r2SCAN molecular dynamics predicts that the recoil ejection of Si from the surface of a-SiO2 with OH (reconstructed) (kick along the outward normal to the Si atom and not to its ligands, which has 4 Si-O bonds to the surface or its ligands and lies 2.57 Å below the highest atom, 1.45 nm² cell at 0 K, one trajectory after a recoil of 29.8 eV) (remark: a learned potential made the glass) has a ΔPE at 54.65 fs of 21.46 eV, a ΔPE at 66.2 fs of 22.06 eV, a ΔPE at 78.05 fs of 22.50 eV and a ΔPE at 89.71 fs of 22.27 eV.

r2SCAN molecular dynamics predicts that the recoil ejection of HfBr from the surface of reconstructed clean m-HfO2(001) surface, subsequently with O exchanged for 2 Br (0.9 per nm²) (kick along the outward normal to the group HfBr as a whole with ligands that it shared with its neighbours, which has 4 Hf-O and 1 Hf-Br bonds to the surface and whose Hf lies 1.93 Å below the highest atom, 1.06 nm² cell at 0 K, one trajectory after a recoil of 22.05 eV) has a ΔPE at 14.1 fs of 1.66 eV, a ΔPE at 27.67 fs of 3.49 eV, a ΔPE at 41.62 fs of 5.41 eV, a ΔPE at 58.37 fs of 7.97 eV, a ΔPE at 74.09 fs of 9.63 eV and a ΔPE at 94.82 fs of 10.88 eV.